Calculated properties

Task: estimate the LC-ωPBE-D3(BJ)/SMD//B3LYP-D4 result for the Ge-Ge bond oxidation of GeH(SiH3)2-GeH3 (SiGe cluster model) by peracetic acid in aqueous solution (extra explicit H2O: 3, etchant: 1 mol/L, mechanism: one-step oxidation) (remark: this method missed its lab check).
Answer: transition-state Gibbs free energy relative to separated reactants, formation of 2 Ge-O bonds with Ge-Ge and O-O cleavage and H transfer at 25 °C 178.6 kJ/mol

Task: estimate the ωB97M-V/SMD//B3LYP-D4 result for the Si-Br cleavage reaction between the OH⁻ anion and halogen-etched silicon in aqueous media (cluster model: Si(SiH3)3-Br) (no extra explicit H2O, [etchant] = 1 M, direct route, no adduct) (remark: this method missed its lab check; no saddle was found, so a constrained structure stands in for it; with so few waters the separated reactants lie too high, so the etchant seems too reactive).
Answer: free energy of activation (ΔG‡) measured from the separate reactants for replacing the Si-Br bond with Si-O at 25 °C 19.0 kJ/mol